Calculated properties

formula, symmetry, case, functional, remark, result
Ni₂CuTeO₆, "R3, #146", -, r2SCAN+rVV10, -, largest local magnetic moment (spin contribution) 1.671 Bohr magnetons
Cu₄NiCa, "P6̄m2, #187", "neutral Ca interstitial (Caᵢ), 36-atom simulation cell, with respect to the elemental phases", DFT-LDA, doubtful: it includes the strain energy of another functional's geometry, ΔEf 1.86 eV
SnZrSe₄, -, "substitutional Sc on the Zr site (Sc_{Zr}) in a sheet, 1 of 4 replaced", r2SCAN meta-GGA, -, vacuum work function 6.45 eV
Sr2AgSn5, I4mm, "neutral Sn vacancy (8-fold site), 32-atom cell", HISS, -, density of states within about 0.4 eV of the Fermi energy 0.334 states/eV per atom
SnSi₆Ge₇, "Cm, #8", "neutral vacancy on the Ge sublattice (V_{Ge}) (site 4 of 7), 42 atoms/cell", r2SCAN meta-GGA, -, average outward relaxation of the first-neighbor shell around the defect -0.483 Å; largest displacement of a host atom 1.965 Å
Bi₂S₂Se, -, "substitutional As on the Se site (As_{Se}) in a sheet, 1 of 7 replaced", PBEsol+D3(BJ), -, calculated maximum gap around the Fermi energy 0.814 eV; calculated energy of the lowest unoccupied state relative to the highest occupied state 0.000 eV
NaC, "Immm, #71", "(010)-oriented surface, thickness t = 16.2 Å", GGA-PBEsol, -, conduction band minimum below the vacuum level 2.22 eV
HfZrBi, Pnma, -, r2SCAN meta-GGA, -, formation energy from the elements -0.30 eV atom⁻¹
Mg2SnSiN4, P2221, "neutral Sn vacancy, 32-atom cell", r2SCAN meta-GGA, doubtful: two programs disagree under PBEsol, net μ_spin per cell 4 Bohr magnetons
La2NiSn4, Amm2, "(010) surface, 11.3 Å film", SOGGA, -, vacuum work function 3.68 eV
Sn₄Ga₂In₅, "C2/m, #12", "neutral vacancy on the Ga sublattice (V_{Ga}), 33 atoms/cell", DFT-LDA, -, density of states within about 0.4 eV of the Fermi energy 0.480 states/eV per atom
Cs2RbCrF6, Fm-3m, -, vdW-DF, doubtful: it includes the strain energy of another functional's geometry, formation energy from the elements -3.18 eV atom⁻¹
Ga4AlSb5, I-4m2, "(100) surface, 4.3 Å film", HISS, -, conduction band minimum below the vacuum level 3.76 eV
TaVO5, P4/nmm, "Ti substituting for V, 1 in 4", r2SCAN meta-GGA, -, substitution energy E_sub 0.55 eV
Ta2Rh2GaAl, Amm2, -, r2SCAN+SOC, -, volume per atom 15.1 Å³ per atom
AuCs₂Br₇, "I4/mmm, #139", "(100)-oriented surface, thickness t = 8.0 Å", HSE06 hybrid DFT, -, calculated bandgap energy 2.35 eV
RaLi₂GeSe₄, "I4̄2m, #121", -, r2SCAN meta-GGA, -, formation energy from the elements -1.32 eV atom⁻¹
ZnCo₆Ti₅, "Immm, #71", -, PBEsol+DMFT, -, calculated bandgap energy 0.00 eV
HfTiSi4, F222, "(110) surface, 4.2 Å film", r2SCAN meta-GGA, -, density of states within about 0.2 eV of the Fermi energy 0.362 states/eV per atom
Zn₇Cu₂La₃, "C2/m, #12", "(100)-oriented surface, thickness t = 13.2 Å", GGA-PBEsol, -, density of states within about 0.2 eV of the Fermi energy 0.630 states/eV per atom
Zr6AlO, R-3, -, HSE06 hybrid DFT, -, density of states within about 0.4 eV of the Fermi energy 0.635 states/eV per atom
Cu8Si, I4/mmm, -, r2SCAN meta-GGA, -, a-axis lattice constant 7.537 Å; c 3.649 Å; density 8.595 g/cm3; mean nearest-neighbour distance 2.496 Å; minimum nearest-neighbour distance 2.487 Å
Al₃CuNi₂, "P4/mmm, #123", "substitutional Pd on the Cu site (Pd_{Cu}), 1 of 4 replaced", r2SCAN meta-GGA, -, substitution energy E_sub -1.22 eV
Al₅Ni₂, "C2/c, #15", "(001)-oriented surface, thickness t = 16.5 Å", GGA-PBEsol, -, mean nearest-neighbour distance 2.390 Å; distance between the top and bottom atomic planes of the slab 15.14 Å; minimum nearest-neighbour distance 2.271 Å
Cu₂Pd₉Cr, "P4/mmm, #123", "neutral vacancy on the Pd sublattice (V_{Pd}) (site 3 of 4), 48 atoms/cell", BEEF-vdW, not the ground state, density of states within about 0.4 eV of the Fermi energy 1.088 states/eV per atom; spin polarisation of the electronic states near the Fermi level 22.92 %; net μ_spin per cell 11.47 Bohr magnetons; largest local magnetic moment (spin contribution) 2.890 Bohr magnetons
In₃Au₄Sb, "Pmm2, #25", -, r2SCAN meta-GGA, -, density of states within about 0.4 eV of the Fermi energy 0.334 states/eV per atom
CrP2, C2/m, "(100) surface, 14.1 Å film", GGA-PBEsol, -, vacuum work function 4.63 eV
AlMn, "Pm3̄m, #221", "substitutional Be on the Mn site (Be_{Mn}), x_Be = 6.25%", HISS, -, density of states within about 0.4 eV of the Fermi energy 0.273 states/eV per atom; spin polarisation of the electronic states near the Fermi level -45.89 %; net μ_spin per cell 55.02 Bohr magnetons; largest local magnetic moment (spin contribution) 4.088 Bohr magnetons
AuSrSi, "P6₃/mmc, #194", "neutral vacancy on the Si sublattice (V_{Si}), 24-atom simulation cell, with respect to the elemental phases", GGA-PBEsol, -, ΔEf 1.21 eV
In₄Sc₄Te₃Se₅, "Cm, #8", -, GGA-PBEsol, -, formation energy from the elements -1.04 eV atom⁻¹
TaSe4, C2/c, "neutral Ar interstitial, 30-atom cell", OFR2, -, density of states within about 0.4 eV of the Fermi energy 0.245 states/eV per atom
In7P2As2Sb3, I-4m2, "neutral Sb vacancy (site 2 of 2), 28-atom cell, from the pure elements", HSE06 hybrid DFT, doubtful: it includes the strain energy of another functional's geometry, ΔEf 2.60 eV